{"compound": "Zr3Te", "space_group": "Pm-3n", "system": "on the lattice of Ti3Te", "method": "SCAN+rVV10", "electronic DOS in a window of about ±0.2 eV centered on the Fermi energy [states/eV per atom]": 1.091}
{"compound": "Li2CdIn", "space_group": "F-43m", "system": "on the lattice of Li2IrIn", "method": "LDA", "electronic DOS in a window of about ±0.2 eV centered on the Fermi energy [states/eV per atom]": 0.207, "Fermi velocity averaged over the Fermi surface [10⁵ m/s]": 12.28}
{"compound": "Lu2ScInO (lutetium scandium indium oxide)", "space_group": "P4/mmm", "system": "on the lattice of Y2ScInO", "method": "HSE06", "electronic DOS in a window of about ±0.2 eV centered on the Fermi energy [states/eV per atom]": 0.670}
{"compound": "intermetallic Hf2Pd3Ag", "space_group": "P4mm", "method": "PBEsol", "electronic DOS in a window of about ±0.2 eV centered on the Fermi energy [states/eV per atom]": 0.357, "isotropic shear modulus μ (Hill approximation) [GPa]": 62.76, "aggregate Young's modulus Y (VRH) [GPa]": 167.5, "C11 [GPa]": 213.6, "C12 [GPa]": 164.9, "C13 [GPa]": 121.3}
{"compound": "La3YSb4 (lanthanum yttrium antimonide)", "space_group": "Cmmm", "method": "r2SCAN", "electronic DOS in a window of about ±0.2 eV centered on the Fermi energy [states/eV per atom]": 0.083}
{"compound": "L12 Ni3Sn", "system": "+0.8% uniaxial strain along [001]", "method": "SCAN+rVV10", "electronic DOS in a window of about ±0.2 eV centered on the Fermi energy [states/eV per atom]": 0.654, "Fermi velocity averaged over the Fermi surface [10⁵ m/s]": 1.514, "strain energy [meV/atom]": 0.333, "stress along the uniaxial loading direction (positive for tension) [GPa]": 1.086}
{"compound": "zirconium nitride (ZrN)", "space_group": "P-62m", "system": "+2.4% biaxial strain in the (0001) plane", "method": "LDA", "electronic DOS in a window of about ±0.2 eV centered on the Fermi energy [states/eV per atom]": 0.692, "strain energy [meV/atom]": 21.30, "direction-averaged in-plane stress σ_ip (positive for tension) [GPa]": 10.99}
{"compound": "intermetallic W4Cu", "space_group": "I4/mmm", "method": "HSE06", "electronic DOS in a window of about ±0.2 eV centered on the Fermi energy [states/eV per atom]": 0.612}